DFT results

With rMS-RPBEl, we obtain for In_Nb in tetragonal NbRh (P4/mmm, #123) (25% In doping) a density of states within about 0.4 eV of the Fermi level of 0.747 states/eV per atom.